| compound | space group | case | method | remark | result |
|---|---|---|---|---|---|
| bixbyite Y2O3 | - | V_O, in its lowest form at each charge | DD-r2SCAN | not checked against measurements | lowest principal value of the elastic dipole (positive if it expands the crystal) (charge 0) 0.6 eV; middle principal value of the elastic dipole (positive if it expands the crystal) (charge 0) 1.6 eV; highest principal value of the elastic dipole (positive if it expands the crystal) (charge 0) 2.1 eV |
| adsorbed HF on Ru(0001) with preadsorbed O at 9.8 atoms/nm² | - | 1.02 nm² cell | rev-vdW-DF2 | - | net Bader charge on the adsorbate 0.01 e; work function change on adsorption -0.16 eV; highest harmonic wavenumber of the adsorbate 3172 cm-1 |
| NiAl | Pm-3m | palladium diffusion via vacancies, on Al's site, paired with a vacancy of Al | r²SCAN | - | Bader charge of Pd (at the transition state) -1.97 e; magnetic moment of Pd (at the transition state) 0.0 μB; relaxation volume (at the transition state) 2.0 Å³; shortest Pd-Al distance (at the transition state) 2.37 Å; shortest Pd-Ni distance (at the transition state) 2.55 Å |
| Ca-doped tetragonal (P42/nmc) ZrO2 with Ca on 3.12% of cation sites and compensating vacancies on 1.56% of O sites | - | clamped to the polar phase's (111) plane at -2% biaxial strain, in its own lowest orientation, one quasi-random Zr31CaO63 cell | r2SCAN+rVV10 | this method missed its lab check | energy relative to the polar Pca21 film -8.6 meV per formula unit |
| MoOCl4(a) + AlH3(a) → AlH3Cl(a) + MoOCl3(a) on a Mo(110) surface | - | - | r2SCAN+rVV10//rev-vdW-DF2 | this method puts whole depositions too far uphill; a bond is so stretched that an adsorbate may be little more than its pieces | reaction energy (each species adsorbed separately) -0.61 eV |
| non-crystalline SiO2 with 4.1 surface OH groups per square nanometer | - | reaction CCTBA → Co2(CO)5(C6H10)* + CO (CCTBA = dicobalt hexacarbonyl tert-butylacetylene), 1.45 nm² cell, gas at 10 Pa | transition-state theory on ωB97M-V//r2SCAN+rVV10 | r2SCAN+rVV10 missed its lab check on sticking probabilities; a lower path may exist; its electronic state is in doubt; one patch of a glass that a learned potential made; the saddle may be that of another motion; the slab has a lower form | log10 of the net rate per site in s⁻¹, ignoring competing reactions (150 °C) -5.7; log10 of the net rate per site in s⁻¹, ignoring competing reactions (250 °C) -4.7; log10 of the net rate per site in s⁻¹, ignoring competing reactions (350 °C) -4.0; log10 of the net rate per site in s⁻¹, ignoring competing reactions (450 °C) -3.5 |
| CH3CH2CH2CH adsorbed on the (100) facet of RuAl with Al as the terminating layer | - | - | optB88-vdW//rev-vdW-DF2 | the same calculation in rev-vdW-DF2 missed its lab check | formation energy (against CH4(g) and H2(g)) 2.75 eV |
| polar orthorhombic (Pca21) ZrO2 with Ga on 6.25% of the cation sites and Ta on 6.25% of the cation sites | - | stress-free, one quasi-random Zr28Ga2Ta2O64 cell, uniform polarization reversal with oxygen crossing the cation planes, through Pbcm | GGA-PBEsol | not checked against measurements | switching barrier 127.4 meV per formula unit; energy of the reversed state relative to the start, with the dopants left in place 3.3 meV per formula unit; spontaneous polarization (half the charge switched along c) 72.1 μC/cm² |